Fe2AsN (P4/mmm) was studied in r²SCAN, where its density ρ equals 6.42 g cm⁻³, its energy relative to competing phases equals 180 meV/atom, its cohesive energy E_c equals 4.20 eV atom⁻¹ and its density of states at the Fermi level equals 0.36 per eV per atom.

Within GGA-PBEsol, orthorhombic Fe3AgAl2B3 (Cmcm) (remark: the magnetic order is undecided) is found to have a magnetization M of 0.37 Bohr magnetons per atom.

hexagonal RbZnSb (P63/mmc) was studied in r2SCAN+rVV10, where its density ρ equals 4.59 g cm⁻³, its energy relative to competing phases equals -95 meV/atom and its cohesive energy E_c equals 2.26 eV atom⁻¹.

Within r²SCAN, tetragonal MnTiN (P4/nmm) is found to have a largest atomic magnetic moment of 3.84 μ_B, a μ_0M_s of 0.00 T, a spin polarization ratio at the Fermi energy (absolute value) of 0.00 % and an energy change from FM to the most stable non-FM ordering of -212.9 meV per magnetic atom.

cubic Hf3N4 (I-43d) was studied in r²SCAN, where its rigidity modulus equals 117 GPa and its Young's modulus E equals 297 GPa.

Mg(VO)2(PO4)2 (C2/m) was studied in r2SCAN+U, where its formation energy per atom equals -2.61 eV atom⁻¹.

Within r²SCAN, orthorhombic Ni5Ga2P (Pbam) is found to have a formation energy per atom of -0.38 eV atom⁻¹.

a (301)-oriented tetragonal Mo5Si3 surface (I4/mcm) was studied in r²SCAN, where its work function Φ equals 4.42 eV.

rhombohedral Mg4VO5 (R-3m) was studied in r²SCAN, where its magnetization M equals 0.00 Bohr magnetons per atom.

Within r²SCAN, rhombohedral GdPaO4 (R-3m) is found to have a largest atomic magnetic moment of 6.89 μ_B, a μ_0M_s of 0.00 T and an energy change from FM to the most stable non-FM ordering of -1 meV per magnetic atom.

rhombohedral Sr3Pm3TlSnN2 (R-3m) was studied in r2SCAN+rVV10, where its bulk modulus B_0 equals 65 GPa.

Within r2SCAN+rVV10, IrWO5 (P21/c) is found to have a formation energy per atom of -1.66 eV atom⁻¹.